Calculated properties

compound & symmetry & system & method & remark & result \\
\hline
Heusler HfNi2Al & Fm-3m & - & DFT-PBEsol & - & mean density of states in a window of roughly ±0.4 eV centred on E$_{F}$ 0.667 states/eV per atom \\
SrAg2GaSn & Imm2 & (010) surface, 4.5 Å film & DFT-PBEsol & - & workfunction 3.62 eV \\
SrTe$_{2}$ & I4/mcm & (100) surface, slab thickness = 3.5 Å & DFT-PBEsol & - & EA 3.72 eV \\
Ga$_{6}$AlCN$_{6}$ & C2 & intermediate pair configuration & DFT-PBEsol & doubtful & defect pairing energy (negative when pairing is favourable) -0.026 eV \\
TaRuCoZn & F-43m & Pt atom occupying a Ru lattice site, 1 out of 8 & hybrid DFT (HSE06) & - & mean density of states in a window of roughly ±0.4 eV centred on E$_{F}$ 0.283 states/eV per atom \\
InVO4 & Cmcm & Al substituting for V, 1 in 6 & hybrid DFT (HSE06) & - & a-axis lattice constant 5.708 Å; lattice constant b 8.599 Å; lattice constant c 6.640 Å; average distance from the dopant site to its 4 nearest neighbors 1.765 Å; ΔV/V (per-atom volumes) -0.291 % \\
FeCu$_{4}$Pd$_{4}$ & I4/mmm & - & DFT (r2SCAN) & - & mean density of states in a window of roughly ±0.4 eV centred on E$_{F}$ 0.467 states/eV per atom; spin polarization around the Fermi energy -38.06 %; maximum local spin moment 3.445 μB \\
Mg3Pt4Zn & C2/m & Pb substituting for Mg (next to 8 Pt and 4 Zn), 1 in 12 & DFT (LDA) & doubtful & mean density of states in a window of roughly ±0.4 eV centred on E$_{F}$ 0.249 states/eV per atom \\